* ordered Mg0.25Hg0.5Cd0.25S (I-42m): HSEsol theoretical smallest valence-to-conduction band separation at the same k-point 1.64 eV, theoretical fundamental gap including spin–orbit effects 1.63 eV, ρ 5.71 g/cm³, decomposition energy ΔE_d (compound minus competing phases) 19 meV/atom
* bismuth arsenide (R3m): r²SCAN energy cost of the most favourable interchange of two atoms of different species 0.59 eV
* rhombohedral Sb2Se3 (R-3m): derived from HSE06, and from the study of doping limits (r²SCAN+rVV10, against HSE06's band edges) separation of the n-type and p-type Fermi-level pinning energies 0.74 eV
* thoreaulite (SnTa2O6), sodium in an interstitial position: r²SCAN, against HSE06's band edges donor transition level below the conduction band minimum 0.25 eV, deepest defect level measured from the nearest band edge 0.25 eV
* CaS (F-43m), (110) surface: r²SCAN surface energy per unit area 0.59 J/m^2
* Ga7WSi8O28 (P1): HSE theoretical band gap E_g 1.85 eV
* La4WSi5O18 (Pm): r²SCAN ρ 4.80 g/cm³, cohesive energy 6.66 eV per atom
* indium monophosphide, vanadium atom occupying an indium lattice site: the study of a defect (r²SCAN, against HSE06's band edges) E_form (mid-gap Fermi level, growth conditions favoring the defect) 1.41 eV
* stannite-type AZTS: the study of doping limits (r²SCAN, against HSE06's band edges) n-type doping limit below the CBM 0.215 eV, p-type doping limit relative to the valence band maximum 0.06 eV
* WNiP8 (P-31c): r²SCAN shear modulus G 116 GPa, elastic modulus (E) 278 GPa
* Ba3Ge2S7(001) surface (P21/c): r²SCAN+rVV10 surface energy per unit area 0.62 J/m^2
* LaBiTe (P4/nmm): r²SCAN ρ 7.96 g/cm³, decomposition energy ΔE_d (compound minus competing phases) -78 meV/atom, cohesive energy 4.25 eV per atom, density of states at the Fermi level 0.11 per eV per atom
* orthorhombic silicon diarsenide: the Wannier-Mott model (on r²SCAN's masses and permittivity) (remark: by the Wannier-Mott model) theoretical exciton binding energy included in the optical gap 0.03 eV
* Ag2HgSnTe3S(100) surface (P1): r²SCAN+rVV10 surface energy per unit area 0.38 J/m^2
* Mn5FeCo6(010) surface (Cmmm): r²SCAN (remark: on the MnFeCo2 side of (010), O next to Fe and Mn, H to Co and Fe) energy of dissociatively adsorbed H2O with adjacent fragments, using the r²SCAN functional -1.91 eV
* Lu2WO6(21-1) surface (P2/c): r²SCAN surface energy per unit area 1.07 J/m^2
* Pt2SnSi2 (P63/mmc): r²SCAN shear modulus G 50 GPa, elastic modulus (E) 136 GPa
* Mn2SiS4 olivine: r²SCAN maximum on-site magnetic moment 4.34 μ_B, J_s 0.00 T, FM stabilisation energy against the most favourable competing order -65 meV per magnetic atom
* La4Ge3 (I-43d), ISPIN = 1: r²SCAN E_f -0.98 eV per atom
* Ag16Cd7RhGe8Te8Se24 (P1): r²SCAN+rVV10 maximum on-site magnetic moment 0.53 μ_B, J_s 0.00 T, FM stabilisation energy against the most favourable competing order -3 meV per magnetic atom
* Mo2Ir2PtB5(010) surface (Imm2): the study of adsorption in the RPA (on RPBE's orbitals and structures) RPA energy of atop CO relative to its most stable non-atop site -0.62 eV
* Ta5Au(131) surface (Cmmm): r²SCAN work function 4.61 eV
* Y3Ni2In3 (P-62m): r²SCAN bulk modulus K 78 GPa
* IrVO5 (C2/c): r²SCAN+U maximum on-site magnetic moment 0.29 μ_B, J_s 0.00 T, magnitude of the spin polarisation P at the Fermi energy 0.00 %, FM stabilisation energy against the most favourable competing order -4 meV per magnetic atom
* Ti8C4N3 (C2/m): r²SCAN V/N 10.4 A^3/atom
* Co2TiSn (P4/mmm): r²SCAN ρ 8.23 g/cm³, decomposition energy ΔE_d (compound minus competing phases) 163 meV/atom, cohesive energy 4.56 eV per atom, density of states at the Fermi level 0.23 per eV per atom [experiment: Co2TiSn (AlCu2Mn type, Fm-3m): density = 8.49 g/cm³ (X-ray density)]
* Ta4C3 (R3m): r²SCAN (remark: −1.31 eV on another face) E_ads(H) from r2SCAN -1.09 eV
* SrEu4O5 (I4/m): r²SCAN shear modulus G 64 GPa, elastic modulus (E) 160 GPa
* Fe4Co5 (I4/mmm): r²SCAN+rVV10 average surface energy of the equilibrium crystal shape 3.10 J/m^2, particle flatness (Wulff model) 1.03, elongation of the equilibrium crystal shape 1, energy of formation for a particle 5 nanometres in size 0.077 eV per atom
* Ba3Sr4O7 (Immm): G0W0 from r²SCAN, before the exciton theoretical G0W0 band gap without excitonic effects 4.51 eV
* LaCuCdP2 (P3m1): r²SCAN net magnetic moment μ 0.00 μ_B/atom
* Pd3Tl2S2(0001) surface (R-3m): r²SCAN r2SCAN E_ads(H2O, molecular) -0.49 eV